Simulation summary

Compound & Space group & Case & Method & Remark & E$_{surf}$ [J/m^2] & lab value \\
\hline
CuInTe2 & I-42d & (110) surface, 4.5 Å film & PBE & - & 0.24 & - \\
TiAgAl$_2$ intermetallic & P4/mmm & (110) surface plane, film 8.1 angstroms in thickness & EAM (force field) & - & 1.05 & - \\
molybdenum phosphide MoP$_2$ & Cmc2$_1$ & (010) surface plane, film 11.1 angstroms in thickness & PBEsol & - & 1.58 & - \\
Ta$_2$Ga$_3$ intermetallic & P4/m & (100) surface plane, film 22.1 angstroms in thickness & PET-OMat-S (machine-learned potential) & - & 1.44 & - \\
(100) alpha-cristobalite SiO$_2$ surface & P4$_3$2$_1$2 & film 5.0 angstroms in thickness & r²SCAN & - & 0.79 & SiO2 (phase not stated): mean surface energy = 0.287 J/m² \\
(110) WGeSi surface & I4mm & film 9.2 angstroms in thickness & PET-OMat-S (machine-learned potential) & - & 1.71 & - \\
(001) rock-salt AgCl surface & Fm$\bar{3}$m & film 21.8 angstroms in thickness & r2SCAN+rVV10 & doubtful: it includes the strain energy of another functional's geometry & 0.38 & - \\
PtNiGeSi & P21/m & (010) surface, 5.3 Å film & PET-OMat-S (machine-learned potential) & - & 1.31 & - \\